Ti$_2$PbC MAX phase | RPBE + Boltzmann transport (remark: the same calculation in r2SCAN missed its lab check) | phonon-limited resistivity at 673 K (along a): 38.9 μΩ cm | phonon-limited resistivity at 673 K (along c): 158 μΩ cm | phonon-limited resistivity at 673 K (averaged over directions): 52.0 μΩ cm